DFT results

crystal	symmetry	case	theory	result
MgMnPt2	Pmmm	+2.25% [110] uniaxial strain, lateral dimensions fixed	PET-OMat-S (machine-learned potential)	ω_max(Γ) of the simulation cell 287.8 cm⁻¹; energy relative to the unstrained structure 5.389 meV atom⁻¹; uniaxial stress (+ tensile, − compressive) 4.803 GPa
CoIrSb2Te2	P21	-	r²SCAN	ω_max(Γ) of the simulation cell 244.0 cm⁻¹; mixing energy relative to IrSbTe and CoSbTe in the P213 structure 7.969 meV atom⁻¹